PBEsol ΔSCF on r2SCAN+rVV10 geometries predicts that a Cl atom (bonded to Si; Cl-Si 2.04 Å; one of 4 alike) of intact adsorbed Si2Cl6 on NH2/NH-terminated β-Si3N4(0001) with 6.0 NH2 nm⁻² and 6.0 NH nm⁻² (adsorbed at an areal density of 0.67/nm²) (remark: not checked against measurements) has a Cl 2p3/2 binding energy shift relative to Cl bonded to Si in gas-phase Si2Cl6 of -2.52 eV.
TASK predicts that the lithium nickel silicide LiNi2Si (space group Fm-3m) (remark: not checked against measurements) has a ρ₀ × λ, isotropic constant electron mean free path of 6.27 ×10⁻¹⁶ Ω m².
r2SCAN+rVV10 with HSE06 band edges predicts that interstitial silicon (Si_i) in wurtzite CdS (growth conditions chosen to minimise the dopant's formation energy, Si chemical potential 0 eV referenced to the element) (remark: a lower state may be missing; an unsure finite-size correction; not checked against measurements) has an E_f(q = +3, EF = E_VBM) of -0.46 eV.
CCSD(T)//PBE0-D3(BJ) predicts that the gas-phase reaction V(SiMe3)Cl3 → VCl3 + SiMe3 (remark: not checked against measurements; the program warned about an electronic state) has a bond dissociation energy at 298 K (as an enthalpy) of 197.3 kJ/mol.
DFT (PBEsol) gives the band of the symmetric As-Cl stretch of Cl bonded to As (one mode per cell) at the reacting site after the step AsCl3(g) → AsCl2* + Cl* (at the two atoms of one dimer (bare Si and bare Si)) on otherwise Cl-passivated Si(001)-(2×1) surface (supercell cross-section 2.4 nm²) (remark: the product may have lower forms) a mean length of the bonds involved in the stretch of 2.183 Å.
PBE0-D3(BJ)//ωB97X-D3(BJ) gives the product complex of the gas-phase ligand exchange NbBr5 + AlH(CH3)2 → NbHBr4 + Al(CH3)2Br (singlet) (remark: not checked against measurements) a relative enthalpy at 298 K (vs. separated reactants) of -143.3 kJ/mol.
DD-r2SCAN gives interstitial O in MgO (space group Fm-3m) (in its lowest form at each charge) (remark: not checked against measurements) a transition level (0/2-) above Ev of 6.23 eV, a pressure coefficient of the (0/-2) transition level relative to the valence band maximum of 46 meV/GPa and a pressure coefficient of the (0/-2) transition level relative to the conduction band, as depth below the CBM of 19 meV/GPa.
PBEsol ΔSCF on HSE06 geometries gives an O atom (bonded to 2 Si at 1.61 Å with an angle of 143°; 5.2 Å into the amorphous SiO2 from the interface) in a stack of SiO2 on Si3N4 (remark: atoms' shifts narrowly missed their lab check; one small model of the interface) an O 1s CLS vs. mean BE inside a-SiO2 of -0.09 eV, an O 1s XPS shift (initial-state part, referenced to the average peak position inside the amorphous SiO2 film) of -0.12 eV and a final-state screening component of the O 1s XPS shift from the mean line in the bulk-like region of the amorphous SiO2 of 0.03 eV.